Relaxed structures from a DFT study of these cases:
- a Si dangling bond (backed by three N) with added S near the interface of SiO2 on Si3N4
- a Si dangling bond (backed by three N) near the interface of SiO2 on Si3N4

They can include metastable forms and reference structures, such as a clean host or a free molecule. Learned potentials proposed many of the starting structures, and made any amorphous part.

A periodic cell (H10N81O75SSi97, charge -1), relaxed in r2SCAN:
264
Lattice="11.3 0 0 0 11.3 0 0.0291 0.0511 25.4063" pbc="T T T"
O 6.289 10.087 0.065
Si 6.874 8.574 0.19
N 1.768 6.426 0.312
Si 3.208 9.671 0.275
O 10.526 10.545 0.297
O 8.98 5.891 0.359
N 10.708 7.83 0.408
Si 9.638 2.21 0.664
O 5.001 5.875 0.741
N 4.186 8.3 0.746
O 11.091 2.908 0.895
N 1.682 9.203 0.878
Si 1.16 1.976 1.029
N 3.77 11.086 1.038
Si 6.131 4.756 1.058
Si 5.511 10.868 1.215
N 8.318 3.061 1.277
Si 3.473 3.811 1.315
Si 10.002 6.588 1.407
N 6.282 0.994 1.539
O 2.554 2.513 1.64
N 5.091 3.469 1.669
N 9.268 0.816 1.788
N 6.645 7.899 1.768
Si 1.511 6.091 1.943
Si 10.635 11.079 1.864
Si 7.78 1.546 2.042
N 11.187 5.472 1.988
N 0.678 0.843 2.185
N 2.714 4.959 2.313
Si 5.042 8.343 2.289
N 7.105 5.24 2.423
Si 1.321 9.111 2.587
Si 5.513 2.101 2.657
N 5.221 9.973 2.708
Si 8.03 3.843 2.794
N 11.001 9.719 2.835
Si 3.769 10.921 2.832
Si 7.405 6.89 2.932
N 9.154 7.083 2.902
H 10.276 9.024 2.978
N 1.506 7.461 3.092
N 7.064 2.484 3.375
H 3.63 6.809 3.388
N 4.327 1.144 3.507
Si 10.973 4.59 3.458
N 2.406 10.106 3.52
N 4.414 7.41 3.597
N 0.878 3.403 3.712
N 9.467 3.841 3.747
Si 0.682 1.678 3.794
Si 2.416 4.218 3.829
H 9.714 1.897 4.104
N 10.433 1.26 4.415
N 11.164 5.963 4.634
Si 9.674 6.716 4.558
N 6.822 7.387 4.556
N 3.616 3.446 4.686
N 1.952 1.112 4.819
Si 1.394 6.799 4.76
Si 3.537 1.803 4.904
N 2.435 5.522 4.861
Si 5.224 7.166 5.076
Si 1.851 10.701 5.075
H 7.399 2.442 5.243
N 8.444 5.566 5.155
Si 9.019 4.011 5.477
N 0.284 10.434 5.655
Si 10.241 0.336 5.793
Si 7.785 6.881 5.921
N 9.268 7.813 5.851
N 8.063 2.692 5.983
N 4.853 5.776 6.045
S 5.692 10.116 5.952
Si 3.424 4.713 6.095
N 1.822 7.669 6.21
H 10.94 4.886 6.337
N 2.927 10.162 6.348
N 8.897 10.695 6.33
N 5.085 8.482 6.429
N 4.179 1.516 6.49
N 10.214 4.243 6.634
Si 3.255 8.535 6.785
Si 9.35 9.112 6.934
Si 4.154 11.203 7.035
N 10.748 0.893 7.297
Si 5.786 5.292 7.434
N 7.01 6.587 7.414
Si 0.387 10.689 7.363
Si 4.352 3.015 7.47
N 2.236 5.154 7.452
Si 7.43 2.503 7.59
N 6.066 3.573 7.62
Si 1.839 6.754 7.758
Si 7.948 10.92 7.819
N 7.83 9.135 7.894
N 6.757 0.91 7.981
Si 6.51 8.117 8.044
N 10.823 9.32 7.955
N 1.618 0.26 8.186
N 0.602 3.17 8.326
Si 10.273 3.809 8.252
N 3.233 7.671 8.274
Si 0.5 1.519 8.45
N 8.918 2.76 8.531
Si 2.014 4.02 8.711
N 4.186 11.031 8.748
N 3.358 2.997 8.918
N 4.943 5.555 8.881
N 0.644 7.003 8.995
N 8.893 11.221 9.215
Si 0.288 8.653 9.322
Si 5.624 0.548 9.398
Si 4.306 7.007 9.463
N 5.631 8.145 9.519
Si 2.574 11.069 9.505
Si 9.377 1.524 9.633
H 5.218 4.894 9.597
N 10.231 4.919 9.563
N 1.734 9.59 9.904
N 11.052 1.306 10.006
H 9.364 4.928 10.081
N 1.703 4.811 10.228
Si 0.268 5.763 10.211
N 6.507 10.621 10.244
N 5.224 1.742 10.418
Si 3.685 2.288 10.515
N 2.356 1.063 10.728
Si 8.046 11.206 10.694
N 10.911 8.741 10.897
Si 5.867 9.194 10.877
N 8.416 1.613 11.025
H 8.797 7.109 11.024
N 3.826 6.53 11.051
Si 0.646 0.925 11.395
Si 2.899 5.04 11.419
Si 1.172 9.271 11.493
N 3.623 3.529 11.795
N 11.159 6.295 11.841
Si 9.977 7.592 11.757
N 4.452 9.224 11.925
O 7.02 8.765 11.977
Si 3.748 7.683 12.327
N 0.912 10.723 12.312
N 8.702 10.783 12.259
N 2.023 8.07 12.443
Si 9.07 1.201 12.521
N 10.766 1.65 12.628
O 2.215 5.483 12.841
O 5.632 4.77 12.939
Si 1.124 6.669 12.955
Si 7.427 9.978 13.024
N 6.082 11.101 13.065
Si 4.537 3.576 13.278
N 9.623 8.205 13.319
Si 4.594 10.296 13.327
H 10.158 9.052 13.49
O 3.241 11.164 13.564
O 8.048 1.656 13.729
O 5.409 2.299 13.704
N 4.663 7.089 13.756
Si 1.673 10.792 13.826
Si 6.02 5.999 13.908
O 7.474 6.781 13.898
Si 6.504 1.183 13.99
Si 0.114 1.944 14.151
O 1.222 3.111 14.189
O 0.784 6.925 14.534
Si 8.427 7.975 14.517
O 0.892 0.611 14.661
O 3.618 3.813 14.662
O 1.479 9.478 14.724
N 7.576 9.468 14.671
N 4.84 9.58 14.913
O 10.284 2.282 15.241
Si 4.505 7.95 15.245
O 6.205 5.203 15.325
Si 2.264 3.322 15.425
O 6.395 0.549 15.507
Si 1.505 8.054 15.463
Si 6.287 10.21 15.64
O 3.029 7.655 15.818
O 9.132 7.776 15.96
O 2.441 1.894 16.247
O 5.601 7.428 16.354
O 1.512 4.365 16.477
Si 6.316 6.003 16.716
Si 10.254 2.015 16.824
O 10.472 5.767 16.828
O 0.804 8.238 16.902
O 8.764 1.539 17.158
Si 9.296 6.797 17.228
O 0.092 0.968 17.269
O 6.176 9.955 17.254
Si 1.699 0.904 17.355
Si 0.2 4.668 17.421
O 7.806 6.14 17.352
O 1.976 10.578 17.478
O 10.587 3.359 17.631
O 5.464 5.139 17.745
Si 1.219 9.262 18.099
O 4.692 2.777 18.334
Si 7.977 1.783 18.536
O 7.285 3.25 18.561
O 9.682 7.513 18.647
Si 5.841 10.763 18.619
O 6.834 0.704 18.723
O 2.267 1.569 18.727
Si 5.803 3.899 18.705
O 11.098 9.726 18.738
O 4.381 0.149 18.751
O 0.594 5.147 18.903
Si 3.836 1.636 19.106
O 2.088 8.399 19.197
Si 9.984 8.85 19.526
O 9.052 1.492 19.703
O 8.565 9.584 19.751
O 6.034 9.831 19.94
O 5.729 4.58 20.163
O 3.831 6.538 20.18
Si 0.741 4.969 20.499
Si 2.507 7.454 20.467
O 3.946 2.112 20.646
O 1.841 3.797 20.697
Si 7.38 9.827 20.847
O 1.323 6.429 20.952
O 10.602 8.726 21.034
Si 4.833 5.586 21.055
Si 8.97 0.978 21.234
O 10.658 4.529 21.284
Si 3.134 3.227 21.486
O 7.672 11.307 21.497
O 10.245 0.051 21.59
O 2.899 8.432 21.709
O 5.806 6.51 21.929
O 8.952 2.395 22.027
O 3.984 4.529 21.954
O 7.301 8.675 21.986
Si 10.84 9.942 22.113
O 1.121 10.239 22.333
Si 10.051 3.524 22.45
O 2.663 2.422 22.781
Si 6.831 7.359 22.836
Si 2.18 9.176 22.94
O 11.288 2.625 22.955
O 8.106 6.433 23.241
O 10.132 9.439 23.469
Si 1.405 2.885 23.653
O 9.364 4.299 23.701
O 1.435 4.569 23.71
O 1.26 8.124 23.77
O 3.656 6.494 23.959
O 3.209 9.797 24.033
N 6.116 7.727 24.343
Si 8.341 5.329 24.424
Si 2.516 5.46 24.552
H 9.53 1.784 24.696
O 1.503 1.821 24.872
O 6.931 4.719 24.992
Si 4.703 7.106 25.074
Si 9.964 9.235 25.061
O 3.33 4.202 25.165
O 8.441 8.86 25.296
Si 1.063 7.95 25.364

A periodic cell (H10N81O75SSi97, charge -1), relaxed in r2SCAN:
264
Lattice="11.3 0 0 0 11.3 0 0.0291 0.0511 25.4063" pbc="T T T"
Si 6.889 8.607 0.099
O 6.286 10.121 0.06
O 8.983 5.892 0.327
N 1.782 6.425 0.332
Si 3.211 9.697 0.271
O 10.513 10.555 0.324
N 10.706 7.839 0.397
O 5.013 5.837 0.608
N 4.193 8.306 0.633
Si 9.598 2.171 0.689
O 11.055 2.868 0.913
N 1.689 9.218 0.886
Si 6.121 4.725 1.017
Si 1.129 1.946 1.063
N 3.777 11.086 1.095
N 8.283 3.023 1.307
Si 3.447 3.752 1.321
Si 5.507 10.815 1.269
Si 9.986 6.592 1.394
N 6.692 7.921 1.645
N 6.263 0.935 1.663
O 2.534 2.462 1.681
N 5.068 3.441 1.69
N 9.235 0.789 1.827
Si 10.605 11.068 1.903
N 11.169 5.461 1.977
Si 1.494 6.079 1.958
Si 7.761 1.53 2.114
N 0.644 0.834 2.239
Si 5.049 8.242 2.17
N 2.673 4.884 2.332
N 7.094 5.233 2.358
Si 1.308 9.132 2.589
Si 5.495 2.082 2.726
N 5.174 9.863 2.734
Si 7.993 3.852 2.798
H 3.903 6.275 2.757
Si 7.353 6.896 2.856
N 9.116 7.076 2.87
N 10.979 9.707 2.856
Si 3.774 10.893 2.901
H 10.267 8.991 2.962
N 4.583 6.924 3.124
N 1.454 7.48 3.069
N 7.039 2.506 3.423
Si 10.913 4.603 3.455
N 2.37 10.129 3.542
N 4.315 1.159 3.651
N 0.809 3.398 3.737
N 9.416 3.864 3.77
Si 0.649 1.668 3.851
Si 2.328 4.183 3.871
H 9.692 1.93 4.192
N 6.714 7.368 4.439
N 10.396 1.26 4.466
Si 9.592 6.734 4.545
N 11.085 5.969 4.614
N 2.367 5.614 4.747
Si 1.276 6.86 4.725
Si 5.046 7.002 4.774
N 1.934 1.135 4.893
N 3.392 3.453 5.003
Si 3.527 1.784 5.121
Si 1.843 10.725 5.093
N 8.347 5.615 5.153
H 7.374 2.478 5.28
Si 8.955 4.088 5.491
N 4.297 8.248 5.455
N 0.281 10.448 5.668
Si 10.221 0.303 5.83
Si 7.645 6.984 5.83
N 9.199 7.849 5.82
N 4.873 5.575 5.932
N 8.038 2.749 6.013
Si 3.295 4.942 5.96
N 1.564 7.67 6.222
H 10.801 5.061 6.362
N 2.874 10.207 6.395
N 8.922 10.634 6.386
Si 3.131 8.473 6.508
N 4.229 1.424 6.703
N 10.13 4.366 6.668
S 6.006 9.882 6.758
Si 9.446 9.064 7.005
Si 4.147 11.046 7.158
N 10.76 0.896 7.317
N 6.84 6.732 7.324
N 2.292 5.178 7.387
Si 5.737 5.34 7.389
Si 0.455 10.722 7.372
Si 7.462 2.553 7.621
N 6.047 3.603 7.683
Si 1.825 6.809 7.728
Si 7.91 10.823 7.819
N 10.944 9.333 7.963
N 6.816 0.986 8.054
Si 4.707 2.548 8.121
N 3.245 7.727 8.139
Si 6.672 8.259 8.143
N 8.174 9.002 8.179
N 1.621 0.318 8.268
N 0.558 3.223 8.293
Si 10.242 3.88 8.263
Si 0.477 1.562 8.46
N 8.925 2.813 8.562
Si 1.959 4.08 8.644
N 4.879 5.605 8.83
N 3.255 3.076 8.875
N 4.168 10.935 8.88
N 0.682 6.999 9.021
N 8.87 11.269 9.235
Si 5.675 0.453 9.319
Si 0.33 8.658 9.345
Si 4.302 7.104 9.373
Si 9.364 1.562 9.65
H 5.239 5.023 9.576
N 10.219 4.967 9.595
N 5.684 8.163 9.573
Si 2.565 11.06 9.56
N 5.101 1.937 9.804
N 11.051 1.377 10.038
N 1.756 9.587 9.958
N 1.707 4.826 10.195
H 9.383 4.914 10.159
Si 0.272 5.783 10.232
N 6.48 10.696 10.358
Si 3.553 2.362 10.457
Si 8.069 11.241 10.721
N 2.379 1.086 10.787
N 10.922 8.736 10.915
Si 5.862 9.205 10.922
N 3.814 6.598 10.989
N 8.406 1.657 11.059
H 8.798 7.101 11.08
Si 2.934 5.096 11.35
Si 0.621 0.953 11.43
Si 1.166 9.279 11.53
N 3.68 3.559 11.734
Si 9.987 7.595 11.783
N 11.176 6.296 11.868
O 7.03 8.802 12.012
N 4.449 9.252 11.959
Si 3.747 7.702 12.315
N 0.907 10.745 12.333
N 8.705 10.824 12.295
N 2.029 8.083 12.475
Si 9.059 1.24 12.556
N 10.757 1.673 12.66
O 2.259 5.488 12.795
O 5.633 4.797 12.92
Si 1.152 6.661 12.964
Si 7.434 10.013 13.055
N 6.072 11.128 13.097
Si 4.54 3.609 13.266
N 9.638 8.225 13.343
Si 4.59 10.305 13.366
H 10.184 9.064 13.52
O 5.41 2.313 13.645
O 3.231 11.166 13.605
N 4.671 7.102 13.744
O 8.038 1.685 13.77
Si 6.032 6.022 13.899
O 7.48 6.811 13.9
Si 1.659 10.796 13.854
Si 6.495 1.205 14.024
Si 0.117 1.958 14.178
O 1.246 3.106 14.185
O 0.818 6.895 14.547
Si 8.435 7.998 14.533
O 3.623 3.817 14.647
O 0.875 0.614 14.688
O 1.45 9.473 14.737
N 7.587 9.497 14.698
N 4.85 9.585 14.936
Si 4.519 7.95 15.243
O 10.3 2.324 15.268
O 6.223 5.2 15.3
Si 2.276 3.318 15.431
O 6.368 0.574 15.537
Si 1.515 8.044 15.472
Si 6.29 10.225 15.666
O 3.044 7.661 15.816
O 9.133 7.776 15.974
O 2.455 1.889 16.249
O 5.618 7.416 16.342
O 1.517 4.355 16.481
Si 6.326 5.987 16.702
Si 10.263 2.022 16.847
O 10.478 5.755 16.833
O 0.828 8.215 16.917
O 8.77 1.534 17.153
Si 9.3 6.784 17.233
O 0.1 0.969 17.272
O 7.811 6.12 17.346
O 6.179 9.954 17.272
Si 1.708 0.897 17.358
Si 0.211 4.665 17.438
O 1.985 10.571 17.473
O 10.599 3.357 17.668
O 5.457 5.114 17.708
Si 1.236 9.254 18.107
O 4.685 2.759 18.332
Si 7.976 1.781 18.529
O 7.281 3.246 18.53
O 9.686 7.501 18.649
Si 5.842 10.762 18.638
O 6.83 0.708 18.725
O 2.267 1.561 18.732
Si 5.797 3.885 18.684
O 11.109 9.72 18.723
O 4.378 0.137 18.768
O 0.619 5.153 18.911
Si 3.834 1.626 19.121
O 2.101 8.405 19.217
Si 9.99 8.85 19.511
O 9.054 1.502 19.691
O 8.575 9.601 19.703
O 6.046 9.83 19.952
O 5.727 4.57 20.135
O 3.826 6.52 20.171
Si 0.759 4.968 20.512
Si 2.521 7.453 20.486
O 3.945 2.098 20.659
O 1.86 3.797 20.708
Si 7.413 9.82 20.829
Si 4.84 5.573 21.038
O 1.331 6.433 20.967
O 10.596 8.728 21.02
Si 8.993 0.976 21.22
O 10.677 4.516 21.286
O 10.283 0.059 21.543
Si 3.145 3.219 21.506
O 7.706 11.293 21.49
O 2.937 8.419 21.728
O 5.829 6.506 21.876
O 7.372 8.642 21.935
O 8.971 2.386 22.021
O 4.014 4.513 21.952
Si 10.878 9.954 22.079
O 1.163 10.231 22.262
Si 10.074 3.507 22.453
O 2.675 2.424 22.808
Si 6.863 7.341 22.787
Si 2.205 9.194 22.939
O 11.305 2.599 22.954
O 8.108 6.387 23.209
O 10.218 9.486 23.461
Si 1.408 2.874 23.678
O 9.393 4.278 23.704
O 1.419 4.559 23.724
O 1.296 8.145 23.787
O 3.63 6.464 23.912
O 3.191 9.881 24.028
N 6.115 7.756 24.254
Si 8.349 5.301 24.408
Si 2.507 5.449 24.563
H 9.487 1.749 24.719
O 1.495 1.815 24.903
O 6.953 4.655 24.965
Si 4.712 7.104 24.98
Si 9.982 9.255 25.039
O 8.441 8.894 25.133
O 3.296 4.17 25.181
Si 1.075 7.958 25.379

A periodic cell (H10N81O75SSi97, net moment 1 μB), relaxed in r2SCAN:
264
Lattice="11.3 0 0 0 11.3 0 0.0291 0.0511 25.4063" pbc="T T T"
Si 6.882 8.606 0.103
O 6.281 10.119 0.067
O 8.974 5.889 0.336
N 1.78 6.425 0.323
Si 3.204 9.703 0.262
O 10.513 10.557 0.32
N 10.707 7.84 0.397
O 5.002 5.853 0.636
N 4.184 8.312 0.637
Si 9.596 2.18 0.68
O 11.052 2.876 0.918
N 1.684 9.221 0.88
Si 6.114 4.733 1.016
Si 1.126 1.954 1.054
N 3.771 11.091 1.092
N 8.278 3.029 1.303
Si 3.448 3.757 1.313
Si 5.502 10.822 1.267
Si 9.987 6.594 1.384
N 6.26 0.939 1.663
O 2.527 2.475 1.683
N 5.066 3.446 1.692
N 6.67 7.921 1.658
N 9.237 0.798 1.826
Si 1.495 6.081 1.945
Si 10.604 11.073 1.892
N 11.169 5.466 1.978
Si 7.76 1.532 2.107
N 0.646 0.839 2.234
Si 5.031 8.258 2.171
N 2.684 4.896 2.33
N 7.081 5.238 2.37
Si 1.298 9.134 2.576
Si 5.494 2.087 2.721
N 5.163 9.874 2.741
Si 7.988 3.854 2.79
H 3.895 6.284 2.785
Si 7.359 6.899 2.846
N 9.115 7.078 2.871
H 10.261 8.998 2.945
N 10.974 9.715 2.855
Si 3.761 10.904 2.889
N 1.447 7.483 3.062
N 4.513 6.984 3.174
N 7.038 2.509 3.422
Si 10.914 4.605 3.448
N 2.365 10.124 3.541
N 4.307 1.166 3.644
N 0.814 3.409 3.738
Si 0.652 1.68 3.834
N 9.413 3.874 3.764
Si 2.335 4.19 3.86
H 9.693 1.94 4.169
N 6.716 7.369 4.443
N 10.402 1.284 4.461
Si 9.59 6.735 4.538
N 11.082 5.972 4.621
N 2.372 5.62 4.745
Si 1.272 6.859 4.705
Si 5.073 6.994 4.78
N 1.927 1.138 4.89
N 3.396 3.458 5.004
Si 3.523 1.786 5.108
Si 1.816 10.729 5.074
N 8.349 5.614 5.166
H 7.397 2.448 5.252
Si 8.956 4.079 5.481
N 4.36 8.303 5.503
N 0.261 10.453 5.665
Si 10.238 0.337 5.824
Si 7.652 6.981 5.833
N 9.187 7.864 5.811
N 4.86 5.605 5.943
N 8.05 2.725 5.995
Si 3.287 4.939 5.959
N 1.605 7.666 6.202
H 10.8 5.044 6.361
N 2.824 10.205 6.395
N 8.926 10.676 6.389
Si 3.115 8.495 6.548
S 5.78 9.724 6.551
N 4.221 1.417 6.697
N 10.123 4.352 6.664
Si 9.43 9.087 6.97
Si 4.1 11.048 7.148
N 10.766 0.899 7.326
N 6.839 6.764 7.324
N 2.298 5.174 7.388
Si 5.75 5.34 7.391
Si 0.452 10.72 7.373
Si 7.465 2.513 7.593
N 6.047 3.578 7.654
Si 1.829 6.799 7.728
Si 8.087 10.899 7.899
N 6.841 0.876 7.997
N 10.917 9.33 7.957
Si 4.685 2.551 8.103
N 3.254 7.72 8.136
Si 6.62 8.306 8.114
N 8.094 9.11 8.128
N 1.621 0.314 8.275
N 0.558 3.226 8.276
Si 10.235 3.871 8.258
Si 0.485 1.567 8.47
N 8.912 2.794 8.564
Si 1.954 4.079 8.647
N 4.901 5.604 8.832
N 3.254 3.077 8.876
N 4.175 10.905 8.859
N 0.676 6.994 9.004
Si 5.681 0.417 9.293
Si 0.319 8.654 9.341
N 8.948 11.3 9.318
Si 4.313 7.101 9.383
N 10.221 4.949 9.594
H 5.245 5.016 9.581
N 5.674 8.192 9.561
Si 2.57 11.046 9.565
Si 9.389 1.614 9.721
N 5.116 1.915 9.748
N 1.752 9.575 9.946
N 11.082 1.427 10.062
H 9.369 4.951 10.136
N 1.712 4.829 10.19
Si 0.272 5.777 10.232
N 6.5 10.701 10.355
Si 3.574 2.349 10.451
N 2.408 1.07 10.784
Si 8.071 11.271 10.769
N 10.921 8.732 10.912
Si 5.873 9.212 10.934
N 3.826 6.592 10.987
N 8.407 1.689 11.107
H 8.801 7.098 11.076
Si 2.944 5.085 11.348
Si 0.637 0.956 11.452
Si 1.17 9.27 11.527
N 3.699 3.548 11.721
Si 9.987 7.591 11.789
N 11.18 6.293 11.861
O 7.048 8.807 12.008
N 4.458 9.25 11.957
Si 3.757 7.698 12.318
N 0.922 10.739 12.329
N 8.71 10.836 12.321
N 2.034 8.07 12.458
Si 9.07 1.25 12.603
N 10.77 1.668 12.679
O 2.264 5.476 12.787
O 5.634 4.792 12.915
Si 1.159 6.651 12.961
Si 7.442 10.007 13.075
N 6.082 11.123 13.1
Si 4.55 3.601 13.272
N 9.635 8.222 13.343
Si 4.598 10.301 13.375
H 10.202 9.041 13.542
O 5.419 2.304 13.641
O 3.24 11.166 13.601
N 4.673 7.095 13.739
O 8.043 1.682 13.809
Si 6.036 6.014 13.9
O 7.481 6.805 13.892
Si 1.671 10.787 13.86
Si 6.497 1.197 14.044
Si 0.133 1.952 14.198
O 1.264 3.095 14.188
O 0.823 6.888 14.539
Si 8.435 7.984 14.541
O 3.632 3.81 14.646
O 0.882 0.598 14.694
O 1.468 9.454 14.724
N 7.586 9.484 14.71
N 4.851 9.573 14.937
Si 4.52 7.938 15.245
O 10.313 2.324 15.278
O 6.227 5.189 15.296
Si 2.287 3.311 15.443
O 6.359 0.558 15.548
Si 1.52 8.031 15.475
Si 6.285 10.209 15.682
O 3.047 7.642 15.816
O 9.142 7.761 15.973
O 2.46 1.88 16.254
O 5.627 7.406 16.333
O 1.525 4.351 16.485
Si 6.331 5.974 16.702
O 10.486 5.746 16.835
Si 10.267 2.018 16.86
O 0.826 8.212 16.912
O 8.771 1.536 17.154
Si 9.306 6.772 17.238
O 0.102 0.959 17.275
O 7.816 6.107 17.343
O 6.168 9.937 17.283
Si 1.709 0.89 17.367
Si 0.22 4.66 17.446
O 1.986 10.564 17.473
O 10.612 3.35 17.681
O 5.455 5.107 17.705
Si 1.232 9.249 18.108
O 4.68 2.756 18.333
Si 7.972 1.777 18.529
O 7.276 3.24 18.532
Si 5.836 10.755 18.646
O 6.831 0.696 18.718
O 2.264 1.556 18.739
Si 5.793 3.88 18.686
O 9.684 7.494 18.651
O 11.103 9.713 18.721
O 4.375 0.133 18.773
O 0.626 5.157 18.916
Si 3.832 1.622 19.125
O 2.095 8.398 19.214
Si 9.986 8.845 19.512
O 9.049 1.5 19.693
O 8.57 9.593 19.709
O 6.04 9.826 19.962
O 5.723 4.569 20.136
O 3.827 6.521 20.174
Si 0.759 4.969 20.517
Si 2.519 7.45 20.485
O 3.947 2.097 20.662
O 1.855 3.794 20.715
Si 7.409 9.82 20.834
Si 4.837 5.572 21.039
O 1.332 6.431 20.976
O 10.595 8.728 21.021
Si 8.985 0.977 21.222
O 10.673 4.52 21.291
Si 3.145 3.217 21.506
O 7.699 11.294 21.493
O 10.273 0.061 21.551
O 2.934 8.425 21.723
O 5.826 6.502 21.885
O 7.366 8.646 21.947
O 8.962 2.388 22.023
O 4.01 4.514 21.957
Si 10.868 9.954 22.078
O 1.152 10.236 22.27
Si 10.066 3.509 22.45
O 2.675 2.422 22.808
Si 6.859 7.342 22.787
Si 2.201 9.199 22.93
O 11.295 2.599 22.958
O 8.108 6.395 23.216
O 10.203 9.479 23.46
Si 1.403 2.872 23.667
O 9.386 4.275 23.71
O 1.416 4.557 23.725
O 1.296 8.145 23.781
O 3.633 6.467 23.914
O 3.188 9.882 24.024
N 6.115 7.752 24.264
Si 8.345 5.303 24.406
Si 2.507 5.448 24.551
H 9.487 1.753 24.714
O 1.492 1.818 24.9
O 6.943 4.668 24.97
Si 4.708 7.106 24.984
Si 9.978 9.256 25.036
O 3.303 4.176 25.176
O 8.441 8.892 25.173
Si 1.074 7.958 25.368
